First-principles data

Within PBEsol, Mn4PdNi in Amm2, #38 is found to have a length of lattice vector a of 3.952 Å, a b of 2.531 Å, a unit-cell edge length c of 13.23 Å, a volumetric mass density of 9.653 g/cm^3 and an average nearest-neighbor distance of 2.418 Å. Nb4ZnC2As in P-6m2, #187 (ε_biax = -0.75% in the (0001) plane) was studied in r²SCAN, where its length of lattice vector a equals 3.226 Å, its unit-cell edge length c equals 12.72 Å, its volumetric mass density equals 7.761 g/cm^3, its average nearest-neighbor distance equals 2.329 Å, its d_min(Nb–first shell) equals 2.172 Å and its maximum first-shell Nb–neighbour separation r_max equals 2.230 Å. Within PBEsol, Ni3Ag5 in Cmmm (spins ferromagnetic) is found to have a length of lattice vector a of 7.713 Å, a b of 7.797 Å, a unit-cell edge length c of 3.794 Å, a volumetric mass density of 10.41 g/cm^3 and an average nearest-neighbor distance of 2.666 Å. Ni5Cu2Al7 in Cmmm was studied in PBEsol, where its length of lattice vector a equals 4.062 Å, its b equals 28.42 Å, its unit-cell edge length c equals 2.912 Å, its volumetric mass density equals 6.021 g/cm^3 and its average nearest-neighbor distance equals 2.480 Å. Y4Co2Sn5 in C2/m, #12 (ε_biax = +1% in the (010) plane) was studied in r²SCAN, where its length of lattice vector a equals 13.95 Å, its b equals 4.390 Å, its unit-cell edge length c equals 10.68 Å, its volumetric mass density equals 6.868 g/cm^3, its average nearest-neighbor distance equals 2.758 Å and its d_min(Y–first shell) equals 3.035 Å. C8H14O4 in P1, #1 (ε_biax = +0.5% in the (010) plane) was studied in rVV10, where its length of lattice vector a equals 5.613 Å, its b equals 6.126 Å, its unit-cell edge length c equals 6.536 Å, its volumetric mass density equals 1.371 g/cm^3, its average nearest-neighbor distance equals 1.104 Å and its d_min(C–first shell) equals 1.098 Å. FeV2Si2 in P4/mbm was studied in r²SCAN, where its length of lattice vector a equals 6.121 Å, its unit-cell edge length c equals 3.374 Å, its volumetric mass density equals 5.619 g/cm^3 and its average nearest-neighbor distance equals 2.366 Å. Within PBEsol, Li2SrSe2 in P-3m1 is found to have a length of lattice vector a of 4.289 Å, a unit-cell edge length c of 7.084 Å, a volumetric mass density of 3.817 g/cm^3 and an average nearest-neighbor distance of 2.672 Å. Within r²SCAN, potassium hexafluoroiridate(V) in R-3m, #166 is found to have a length of lattice vector a of 7.545 Å, a unit-cell edge length c of 7.242 Å, a volumetric mass density of 4.818 g/cm^3 and an average nearest-neighbor distance of 2.015 Å. Within HSE06, Cd2SiGeP3As in P1 is found to have a length of lattice vector a of 5.763 Å, a b of 5.803 Å, a unit-cell edge length c of 6.738 Å, a volumetric mass density of 4.551 g/cm^3 and an average nearest-neighbor distance of 2.354 Å. Within PBEsol, Mn2FeAs in F-43m, #216 ([111] axis strained uniaxially by +0.5%) is found to have a length of lattice vector a of 5.641 Å, a volumetric mass density of 8.905 g/cm^3, an average nearest-neighbor distance of 2.439 Å, a d_min(As–first shell) of 2.438 Å, a maximum first-shell As–neighbour separation r_max of 2.456 Å and a mean lateral strain ε_lat of -0.135 %. CaCoNiGe2 in I-4m2 was studied in PBEsol, where its length of lattice vector a equals 3.964 Å, its unit-cell edge length c equals 10.12 Å, its volumetric mass density equals 6.331 g/cm^3 and its average nearest-neighbor distance equals 2.479 Å. Within r²SCAN, Ti5Ni3 in P4/mmm, #123 is found to have a length of lattice vector a of 2.976 Å, a unit-cell edge length c of 12.88 Å, a volumetric mass density of 6.047 g/cm^3 and an average nearest-neighbor distance of 2.598 Å. Within r²SCAN, Mn2Hf3Si4 in C2/m, #12 (ε_biax = +1.5% in the (001) plane) is found to have a length of lattice vector a of 9.786 Å, a b of 4.042 Å, a unit-cell edge length c of 7.469 Å, a volumetric mass density of 9.071 g/cm^3, an average nearest-neighbor distance of 2.421 Å and a d_min(Mn–first shell) of 2.255 Å. In3Al2Sb2As3 in Imm2, #44 was studied in r²SCAN, where its length of lattice vector a equals 4.319 Å, its b equals 4.337 Å, its unit-cell edge length c equals 30.55 Å, its volumetric mass density equals 5.030 g/cm^3, its average nearest-neighbor distance equals 2.624 Å and its d_min(As–first shell) equals 2.511 Å. CdZn2HgSe3Te in Cm, #8 (ordered Cm structure with 67% unlike-atom pairs) was studied in HSE06, where its length of lattice vector a equals 8.470 Å, its b equals 8.533 Å, its unit-cell edge length c equals 6.088 Å, its volumetric mass density equals 6.101 g/cm^3 and its average nearest-neighbor distance equals 2.557 Å.